First-principles data

| compound | space group | method | conduction-band effective mass [m_0] |
|---|---|---|---|
| Na<sub>2</sub>CdTeS | P3m1, trigonal | r²SCAN+rVV10 | 0.17 |
| RbLi2Cd2F7 | I4/mmm | r2SCAN | 0.53 |
| C<sub>5</sub>H<sub>9</sub>ClN<sub>6</sub>O<sub>2</sub> | P2<sub>1</sub>, monoclinic | r²SCAN+rVV10 | 5.60 |
| ordered Mg<sub>0.2</sub>Cd<sub>0.8</sub>O | I-4, tetragonal | r2SCAN | 0.17 |
| Y<sub>2</sub>ScInS<sub>6</sub> | R3, rhombohedral | r2SCAN | 0.97 |
| LiAl(SO<sub>4</sub>)<sub>2</sub> | C2/m, monoclinic | r2SCAN | 0.59 |
| orthorhombic CaVO<sub>3</sub> | - | r²SCAN+U | 1.00 |
| NiV2O6 | P42/mnm | r²SCAN+U | 1.70 |
| TlNiSO<sub>4</sub> | P2<sub>1</sub>/m, monoclinic | r²SCAN+U | 0.70 |
| K4IBr3 | Cmmm | r²SCAN+rVV10 | 0.38 |
| LiBC2O4F2 | Cmcm | r2SCAN | 10.00 |
| alpha-ThCl<sub>4</sub> | - | r²SCAN+rVV10 | 17.00 |
| K<sub>3</sub>PrTb<sub>2</sub>Se<sub>6</sub> | C2/m, monoclinic | r²SCAN+rVV10 | 0.53 |
| Cs<sub>3</sub>BiBr<sub>6</sub> | P4<sub>2</sub>/m, tetragonal | r²SCAN+rVV10 | 0.84 |
| Rb3IO5 | Cmcm | r2SCAN | 0.63 |
| Tl2Ag2ThS4 | C2/m | r²SCAN+rVV10 | 0.35 |
| Li<sub>4</sub>PtSiO<sub>6</sub> | C2, monoclinic | r2SCAN | 5.60 |
| Cs2Li2FeO4 | P-1 | r²SCAN+U | 25.00 |
| Pd<sub>2</sub>GeO<sub>6</sub> | C2/m, monoclinic | r²SCAN+rVV10 | 1.10 |
| BaB<sub>2</sub>Se<sub>4</sub> | I4/m, tetragonal | r2SCAN | 1.20 |
| LiZnI3 | P-1 | r²SCAN+rVV10 | 0.77 |
| Li3Bi2ScS6 | C2/m | r2SCAN | 0.49 |
| Rb2HfMoN4 | I-4 | r2SCAN | 0.76 |
| SOF<sub>2</sub> | P2<sub>1</sub>/c, monoclinic | r²SCAN+rVV10 | 7.00 |